Computed values

| Compound | Symmetry | Case | Theory | Remark | Result |
|---|---|---|---|---|---|
| F adsorbed on clean Si(100)-p(2×2) with tilted dimers, 16.9 atoms/nm² | - | surface unit cell of 1.18 nm² | r2SCAN+rVV10 | a rebuilt layer, which a real surface needn't reach | mean Bader charge of added F bonded to 1 Si -0.86 e; mean length of the F-Si bonds formed by added F with Si coordination number 1 1.583 Å |
| SiOCH, modeled as methylated amorphous SiO$_{2}$ with 2.8 Si-CH$_{3}$ and 1.4 OH per nm² | - | inhibitor layer of HCOOH (bound by HCOOH + OH* → CHO2* + H2O), 1.45 nm² surface unit cell | ωB97M-V//r2SCAN+rVV10 | r2SCAN+rVV10 missed its lab check on layers' densities and losses; one patch of a glass that a learned potential made; the slab may have a lower form | reaction energy per added molecule from 0 to 0.7 per nm² 0.03 eV |
| reaction Ta(N(CH3)2)5(NH)* → Ta(N(CH3)2)5* + NH* on N-terminated ε-TaN(10-11) | - | - | harmonic transition-state theory on RPBE//rev-vdW-DF2 | - | lg(k$_{fwd}$/s⁻¹) at 200 °C 9.5; lg(k$_{fwd}$/s⁻¹) at 300 °C 10.0; lg(k$_{fwd}$/s⁻¹) at 400 °C 10.4; log10 of the reverse rate constant in s⁻¹ at 300 °C, per site at unit coverages 1.5 |
| amorphous indium zinc oxide with an atomic In:Zn ratio of 1:5 | - | O atom (bonded to 4 Zn; 3.91 Å from the defect) at an O vacancy holding one H (charge -1; as H on metal; the missing O was bonded to 1 In and 3 Zn; nearest metals Zn at 1.8 Å, Zn at 2.2 Å, In at 2.3 Å, Zn at 2.5 Å and Zn at 3.1 Å) | DFT-r2SCAN | such values missed their lab check; a learned potential made the glass; it may ionize in a larger cell; metals trap two of the electrons, and in HSE06 such forms are almost never as stable as charge +1 | ¹⁷O quadrupolar coupling constant C_Q 1.16 MHz; EFG tensor asymmetry 0.26 |
| pyrrole adsorbed on Si0.5Ge0.5(100)-(2×1), with one H on each dimer atom | - | coverage 0.82 per nm², intact | r2SCAN+rVV10 in VASP | not checked against measurements; one random arrangement of the alloy | E$_{ads}$ (negative for stable adsorption) -0.33 eV |
| β-Si3N4 | P63/m | Mg on Si's site, charge -1, spin 1/2, about Cs symmetry, nucleus: N with 3 Si at 1.74 to 1.77 Å, 2.85 Å from the atom with the most spin, mean of 2 alike | PBEsol on HSE06 geometries | - | isotropic ¹⁴N hfcc 3.78 MHz; axial part b of the ¹⁴N hyperfine interaction (A∥ = a$_{iso}$ + 2b) 5.01 MHz; ¹⁴N nuclear quadrupole coupling constant -1.35 MHz; N↑ − N↓ in the atom's Voronoi cell 0.095 electrons |
| butanal adsorbed on bare β-Mo2N(001) | - | coverage 0.69 per nm², intact | rev-vdW-DF2 | the same calculation in r2SCAN+rVV10 missed its lab check; the surface is metastable, as it has a lower form | E$_{ads}$ (negative for stable adsorption) -2.17 eV |
| fluorine adatom on the clean ZrN (100) surface | - | adsorbate density 0.73 nm^-2 | r2SCAN+rVV10 | the program warned about an electronic state | slab deformation energy 0.47 eV; adsorbate-surface interaction energy relative to the deformed fragments -6.65 eV; non-local van der Waals contribution to the adsorption energy -0.02 eV; ΔE$_{ZPE}$ on adsorption 0.05 eV; highest-frequency harmonic mode of the adsorbate 545 cm⁻¹ |